First-principles data

CoAl (Pm-3m), V_Co–Ar complex, Ar with 8 Al and 6 Co neighbors
functional: r²SCAN
remark: run without spin, though r2SCAN would give the crystal moments
q_Bader(Ar): -0.54 e
V_Bader(Ar): 14.6 Å^3